Calculated properties

a fit to the RPA's screening (on r2SCAN's bands) predicts that AgMg₂AlS₄ (space group Pmn2₁) has a range-separation parameter of the model dielectric function of 1.23 Å⁻¹.
a fit to the RPA's screening (on r2SCAN's bands) gives AgZnGaSe₃ (space group C222₁) a range-separation parameter of the model dielectric function of 1.21 Å⁻¹.
a fit to the RPA's screening (on r2SCAN's bands) predicts that LiNdO2 (space group P21/c) has a range-separation parameter of the model dielectric function of 1.36 Å⁻¹.
a fit to the RPA's screening (on r2SCAN's bands) predicts that Sr₈CaHg₇S₁₆ (space group P1̄) has a range-separation parameter of the model dielectric function of 1.24 Å⁻¹.
a fit to the RPA's screening (on r2SCAN's bands) gives LiSb₃O₈ (space group C2/c) a range-separation parameter of the model dielectric function of 1.42 Å⁻¹.
a fit to the RPA's screening (on r2SCAN's bands) gives beta-KBiS₂ a range-separation parameter of the model dielectric function of 1.19 Å⁻¹.
a fit to the RPA's screening (on r2SCAN's bands) predicts that chalcopyrite CuGaTe₂ (space group I4̄2d) has a range-separation parameter of the model dielectric function of 1.18 Å⁻¹.
a fit to the RPA's screening (on r2SCAN's bands) predicts that MgGaAlO4 (space group P4122) has a range-separation parameter of the model dielectric function of 1.46 Å⁻¹.